Computed values

Formula & System & Functional & Remark & First moment of the minority-spin W d-derived conduction-band level, measured from the VBM [eV] & Bottom of the minority-spin W d level in the conduction band above the valence band edge [eV] & top of the spin-minority W d states lying in the conduction band relative to the valence band maximum [eV] & Occupancy of the minority-spin W d level in the conduction band [%] & W-projected weight of the minority-spin W d level within the conduction band [%] \\
\hline
Zn₂SnO₄ (P₄₁₂₂) doped to 3.1×10²¹ cm⁻³ with W on the Sn sublattice (25% of sites) & periodic neutral impurities, r2SCAN lattice of the undoped host, spin-orbit coupling neglected & TASK on r2SCAN geometries & not checked against measurements & 5.57 & 4.91 & 6.44 & 0.0 & 63 \\
Zn₂SnO₄ (P₄₁₂₂) doped to 1.5×10²¹ cm⁻³ with W on the Sn sublattice (12.5% of sites) & periodic neutral impurities, r2SCAN lattice of the undoped host, spin-orbit coupling neglected & LAK on r2SCAN geometries & not checked against measurements; dopant states pin the Fermi level, so the carrier count is an estimate & 5.09 & 4.57 & 5.85 & 0.0 & 56 \\